r²SCAN+rVV10 run on Sr2CaPd3Sb4 (space group P-4m2) finished: resistivity times mean free path along worst axis = 63.2 ×10⁻¹⁶ Ω m²
r²SCAN run on As1 La1 Pd1 (space group P-6m2, No. 187) finished: resistivity times mean free path along worst axis = 53.5 ×10⁻¹⁶ Ω m²
r²SCAN run on Au6 Ba2 Cu1 Sn1 (space group C2/m, No. 12) finished: resistivity times mean free path along worst axis = 42.0 ×10⁻¹⁶ Ω m²
r²SCAN run on Ag2 Ir1 La8 (space group C2/m, No. 12) finished: resistivity times mean free path along worst axis = 32.4 ×10⁻¹⁶ Ω m², spin polarisation of current = 3 %
r²SCAN+rVV10 run on Rb3 Te6 Th2 Y1 (space group C2/m, No. 12) finished: resistivity times mean free path along worst axis = 118 ×10⁻¹⁶ Ω m²
r²SCAN run on Cr8 Ga1 Ta3 (space group P3m1, No. 156) finished: resistivity times mean free path along worst axis = 23.9 ×10⁻¹⁶ Ω m²
r²SCAN+rVV10 run on Bi1 K2 Tl1 (space group Pbcm, No. 57) finished: resistivity times mean free path along worst axis = 383 ×10⁻¹⁶ Ω m²
r²SCAN run on Ga5 Pd1 Sc1 (space group P4/mmm, No. 123) finished: resistivity times mean free path along worst axis = 24.5 ×10⁻¹⁶ Ω m²